Al on Ga's site with added F near the interface of amorphous Al2O3 on amorphous InGaZnO4, 0.4 Å into the amorphous InGaZnO4 from interface 1 / DFT-r2SCAN (remark: one site in one model; includes a wider rearrangement of the stack; not checked against measurements) / F binding energy relative to interstitial F 6.3 Å into a-InGaZnO₄, positive if bound, EF at the VBM of a-InGaZnO₄: 1.08 eV